{"formula": "RbAgPdCl6", "sg": "P312", "xc": "r2SCAN+rVV10", "mean Bader basin volume (Rb) [Å³]": 28.6, "mean Bader basin volume (Ag) [Å³]": 19.6, "mean Bader basin volume (Pd) [Å³]": 12.7, "mean Bader basin volume (Cl) [Å³]": 31.1}
{"formula": "Zr2GeAs3", "sg": "P-4m2, #115", "xc": "r2SCAN", "mean Bader basin volume (Zr) [Å³]": 13.8, "mean Bader basin volume (Ge) [Å³]": 18.4, "mean Bader basin volume (As) [Å³]": 22.8}
{"formula": "Hf2MoAl", "sg": "Fm-3m", "xc": "r2SCAN", "calculated band gap [eV]": 0.00}
{"formula": "C14H20N2O3S", "sg": "P-1", "xc": "r2SCAN+rVV10", "electrons per atom (filled shells, N 2p)": 3.3, "band centre from the valence band top (filled shells, N 2p) [eV]": -4.23, "electrons per atom (filled shells, S 3p)": 1.3, "band centre from the valence band top (filled shells, S 3p) [eV]": -7.34}
{"formula": "Ti2Ir3Pt3", "sg": "Pmmm", "xc": "r2SCAN", "volume [Å³ per atom]": 14.6}
{"formula": "RuIr2Ga4", "sg": "I4/mmm, #139", "xc": "r2SCAN", "states at the Fermi level per eV per atom of its element (Ru 4d)": 0.52, "states at the Fermi level per eV per atom of its element (Ir 5d)": 0.29, "states at the Fermi level per eV per atom of its element (Ga 4s)": 0.055, "states at the Fermi level per eV per atom of its element (Ga 4p)": 0.18}
{"formula": "Li2CdSnSe4", "sg": "Pna2_1, #33", "xc": "r2SCAN+rVV10", "nearest neighbours (Li–Se) [Å]": 2.51, "nearest neighbours (Sn–Se) [Å]": 2.53, "nearest neighbours (Cd–Se) [Å]": 2.63}
{"formula": "In3GaF6", "sg": "Fm-3m", "xc": "r2SCAN", "mean Bader charge (In) [e]": 0.94, "mean Bader charge (Ga) [e]": 2.18, "mean Bader charge (F) [e]": -0.83}
{"formula": "TaNbO2N2", "sg": "C2/m", "xc": "r2SCAN", "quadrupole coupling size (Nb) [MHz]": 49.6, "highest NQR line (Nb) [MHz]": 8.21}
{"formula": "CaGa2Se2S2", "sg": "Cccm, #66", "xc": "r2SCAN", "bulk modulus [GPa]": 39}
{"formula": "TlNiPuS3", "sg": "Cmcm, #63", "xc": "r2SCAN", "plasma frequency [eV]": 0.39, "rms Fermi velocity [×10⁵ m/s]": 0.75, "resistivity times mean free path [×10⁻¹⁶ Ω m²]": 289, "lowest plasma frequency [eV]": 0.12, "highest plasma frequency [eV]": 0.62, "resistivity times mean free path along best axis [×10⁻¹⁶ Ω m²]": 121}
{"formula": "ZrNbCr4", "sg": "F-43m, #216", "xc": "r2SCAN", "mean Bader basin volume (Zr) [Å³]": 13.4, "mean Bader basin volume (Nb) [Å³]": 15.8, "mean Bader basin volume (Cr) [Å³]": 14.2}
{"formula": "Cu5SnAs", "sg": "P4/mmm", "xc": "r2SCAN", "nearest neighbours (Cu–As) [Å]": 2.44, "nearest neighbours (Cu–Cu) [Å]": 2.68, "nearest neighbours (Cu–Sn) [Å]": 2.68}
{"formula": "KLuFeO3", "sg": "Cmcm, #63", "xc": "HSE06", "sizes of the largest moments within atomic spheres (Fe) [μB]": 3.12}
{"formula": "Cs2TiSe3", "sg": "C2/m, #12", "xc": "r2SCAN+rVV10", "nearest neighbours (Ti–Se) [Å]": 2.33, "nearest neighbours (Cs–Se) [Å]": 3.56}
{"formula": "Tl2CuS6", "sg": "C2/c, #15", "xc": "r2SCAN+rVV10", "states at Fermi level with spin-orbit coupling [per eV per atom]": 0.32}
{"formula": "CdZnTe2", "sg": "Cm, #8", "xc": "r2SCAN+rVV10", "elastic constant (C44) [GPa]": 16.4, "elastic constant (C55) [GPa]": 21.1, "elastic constant (C66) [GPa]": 15.2, "elastic constant (C15) [GPa]": 7.7, "elastic constant (C25) [GPa]": -3.0, "elastic constant (C35) [GPa]": -1.2}
{"formula": "EuCl3 (europium trichloride)", "sg": "P2_1/m, #11", "xc": "r2SCAN+rVV10", "bulk over shear modulus": 1.97, "longitudinal sound speed [km/s]": 3.83, "transverse sound speed [km/s]": 2.11, "mean sound speed [km/s]": 2.35, "Debye temperature [K]": 241, "minimum lattice thermal conductivity [W/(m K)]": 0.53}
{"formula": "BaCeO3", "sg": "Pnma", "xc": "r2SCAN shifted to the HSE06 gap", "refractive index at long wavelengths": 2.06, "electronic permittivity": 4.24, "refractive index at 589 nm": 2.12, "birefringence at long wavelengths": 0.019, "birefringence at 589 nm": 0.020, "Abbe number": 25}
{"formula": "MgHf2Cu6", "sg": "P6/mmm, #191", "xc": "r2SCAN", "permittivity at 633 nm (ε1)": -12, "permittivity at 633 nm (ε2)": 13}
{"formula": "Rb2PbSeS2", "sg": "P-1, #2", "xc": "r2SCAN+rVV10", "volume [Å³ per atom]": 34.1}
{"formula": "RhZr2Te4", "sg": "C2/m, #12", "xc": "r2SCAN+rVV10", "states at the Fermi level [per eV per atom]": 0.59}
{"formula": "Ca3ZnGa3Ge2", "sg": "P-62m", "xc": "r2SCAN", "field gradient Vzz (Ge) [×10²¹ V/m²]": -15.6, "field gradient's asymmetry (Ge)": 0.00, "quadrupole coupling size (Ge) [MHz]": 74.1, "highest NQR line (Ge) [MHz]": 12.3}
{"formula": "Li2AgCl3", "sg": "Fdd2, #43", "xc": "HSE06", "calculated least direct gap [eV]": 4.66, "calculated band gap with spin-orbit coupling [eV]": 4.62}